Crystal; Case; Functional; Remark; Bader charge of N in layer 5 [e]
4H-SiC(11-20):H; neutral N atom on Si's site, 1.07 nm² cell; r2SCAN+rVV10; the dopant has lost some of that site's bonds; -0.73